Computed values

When Cu₃LaAl₂O₆ (C2/m, no. 12) is calculated with r2SCAN, the mean distance from Al to its 6 nearest neighbours is 1.954 Å and the mean distance from La to its 6 nearest neighbours is 2.391 Å.